Task: estimate the ωB97M-V//ωB97X-D3(BJ) result for the gas-phase dissociative ionization e⁻ + PtCl2(tmeda) → PtCl2 + tmeda⁺ + 2 e⁻ (tmeda: tetramethylethylenediamine) (remark: not checked against measurements).
Answer: thermochemical threshold energy at 0 K 10.60 eV

Task: estimate the PBEsol on HSE06 geometries result for a pair made of a Ge-on-Ga substitution and a Li-on-Ga substitution in wurtzite gallium nitride (charge 0, spin 1/2, about Cs symmetry, nucleus: Ga with 4 N at 1.94 to 1.96 Å, 4.36 Å from the atom with the most spin, mean of 2 alike) (remark: the isotropic part lacks core polarization).
Answer: isotropic ⁶⁹Ga hyperfine coupling a -7.71 MHz and axial ⁶⁹Ga hyperfine coupling b (A∥ = a + 2b) 0.96 MHz

Q: What does RPBE on r2SCAN geometries give for Be on N's site in NbN (space group P-6m2) (remark: not checked against measurements)?
A: The solution energy (against bulk Be and N2) is 5.12 eV.

Q: What does HSE06-D3(BJ)//r2SCAN+rVV10 give for the reaction GeH3SiH3(g) + H* → SiH3* + GeH4(g) (exchange with a surface group; the molecule's Si atom gives one of its own H atoms to the leaving group, and takes the surface's) at a surface Si atom on Si(111):H (1.15 nm² cell) (remark: not checked against measurements)?
A: The activation barrier (from the adsorbed state) is 1.86 eV, the transition-state energy (relative to the separated reactants) is 1.52 eV, the reverse barrier (from the adsorbed products) is 2.05 eV and the overall barrier (largest rise from any state to a later one, desorption included) is 1.86 eV.

Task: estimate the r2SCAN meta-GGA result for a pair made of a N-on-O substitution and a Sc vacancy in C-type scandium oxide (charge +1, C1 symmetry, local vibrational mode: the 2nd highest of 2, an asymmetric O-N-O stretch) (remark: its lab check passed, but had no case like this).
Answer: harmonic wavenumber 861 cm-1 and harmonic wavenumber (¹⁵N in place of ¹⁴N at the defect's N) 846 cm-1

Q: What does r2SCAN on r2SCAN+rVV10 geometries give for a surface Si atom (bonded to Si and 2 Ge, and to P of the adsorbate; 0.7 Å below the adsorbate-free surface's top heavy atom) beside intact adsorbed PH3 on clean Si0.5Ge0.5(100)-p(2×2) with buckled dimers (coverage 0.82 per nm²) (remark: one random arrangement of the alloy)?
A: The Bader charge of Si (ground state) is 0.29 e and the Bader charge of Si (with the core hole, counting its charge) is -0.52 e.

Task: estimate the ωB97M-V/C-PCM//B3LYP-D4 result for H2PO4⁻-mediated Al–O bond scission in the Al2O3 model cluster Al(OH)2(H2O)-OAl(OH)2(H2O) in water (3 further explicit waters, etchant at 1 mol/L, a path on which the metal first binds the new group) (remark: this method missed its lab check; includes the metal's uptake of water; the metal may hold too few waters; forms with a further bridge, which can be much lower, were left out).
Answer: Gibbs energy of the reactant complex relative to the separated reactants (25 °C) -33.2 kJ/mol, Gibbs energy of the first transition state relative to the separated reactants (Al-O forms and H transfer, 25 °C) -35.2 kJ/mol, Gibbs energy of the intermediate relative to the separated reactants (with the bond whole and a new group other than water on the metal, 25 °C) -74.0 kJ/mol, Gibbs energy of the second transition state relative to the separated reactants (Al-O breaks, 25 °C) -38.5 kJ/mol and Gibbs energy of the product complex relative to the separated reactants (25 °C) -58.0 kJ/mol

Task: estimate the r2SCAN+rVV10 result for the etch step (*O)2SiF2 + H2O(g) → (*O)SiF2(OH) + *OH (H2O breaking the Si-O back bond; once the site has reacted with 1 HF) on α-quartz SiO2(10-10) with 7.6 vicinal silanols per nm² (1.31 nm² cell).
Answer: zero-point correction to the activation barrier (from the adsorbed state) -0.10 eV, zero-point correction to the transition-state energy (relative to the separated reactants) 0.00 eV, zero-point correction to the adsorption energy before reaction 0.11 eV and zero-point correction to the reaction energy (from the separated reactants to the product) 0.10 eV

Q: What does harmonic transition-state theory on rev-vdW-DF2 give for the splitting of surface-bound H2O into surface-bound OH and H on the ruthenium (10-15) surface already carrying 1.8 cyclopentadienyl ligands per square nanometer (1.69 nm² cell) (remark: this method missed its lab check on clean surfaces' barriers; any barrier to entering the layer is left out)?
A: The log10 of the reaction probability per collision from the gas (300 °C, if the layer doesn't block it) is -1.2.

Q: What does r2SCAN+rVV10 give for a single Cu adatom at a close-packed step on the Pd(100) surface (remark: this method missed its lab check on metal adatoms; the slab's magnetism may be an artefact)?
A: The adsorption energy at the step's foot, from the free atom (negative if bound) is -4.101 eV.

Q: What does RPBE//rev-vdW-DF2 give for the elementary step cyclo[CCHCH2CHCHCHCHCH]* + O* -> cyclo[CCCH2CHCHCHCHCH]* + OH* on the Rh(100) surface?
A: The activation barrier from the separately adsorbed reactants is 1.08 eV.

Task: estimate the r2SCAN+rVV10 result for the band of the Zr-Cl stretch of Cl bonded to Zr (one mode per cell) at the reacting site before the step O-ZrCl3* + H2O → O-ZrCl2(OH)* + HCl (earlier: ZrCl4 binds at O-H and loses Cl as HCl) on amorphous InGaZnO4 with 6.9 OH/nm² (1.2 nm² cell) (remark: such values missed their lab check in r2SCAN+rVV10; one small patch, and a learned potential made the glass; other bonds also changed, which the equation doesn't show).
Answer: harmonic wavenumber 409 cm-1 and harmonic wavenumber with D in place of H 407 cm-1